Computed values

Os(0001) on Pt-ended PtCoO2(0001) (delafossite structure) / r2SCAN+rVV10 / work of separation 6.10 J/m² / work of adhesion (at most twice the metal's surface energy) 6.10 J/m² / contact angle 48 degrees / spacing 2.27 Å
I41/a ZrGeO4(001) on Pbam Pb3O4(100) / r2SCAN+rVV10 / work of separation 0.79 J/m² / shortest distance across 2.09 Å / interface dipole 0.96 eV
C-terminated WC (0001)/RuAl (110) interface / r2SCAN+rVV10 / work of separation 5.82 J/m² / work of adhesion (at most twice the metal's surface energy) 5.40 J/m² / contact angle 0 degrees / spacing 1.52 Å
PtSi (111)/Tl (0001) interface / r2SCAN+rVV10 / work of separation 1.43 J/m² / work of adhesion (at most twice the metal's surface energy) 0.94 J/m² / contact angle 0 degrees / spacing 1.93 Å
Al(111) on LaAlO3(11−20) (rhombohedral perovskite structure) / r2SCAN+rVV10 (remark: this method failed its lab check) / work of separation 1.19 J/m² / work of adhesion (at most twice the metal's surface energy) 1.19 J/m² / contact angle 81 degrees
Pm-3m NdZn(110) on Fm-3m Pt(111) / r2SCAN+rVV10 / work of separation 4.30 J/m² / shortest distance across 2.47 Å / contact potential -2.35 eV
cubic RuAl (100)/trigonal Te (10-10) / r2SCAN+rVV10 (remark: this method failed a lab check: work of separation) / work of separation 3.63 J/m²
P6/mmm ZrB2(10-11) on P21/c La2SiO5(010) / r2SCAN+rVV10 (remark: this method failed a lab check: work of separation) / work of separation 1.12 J/m²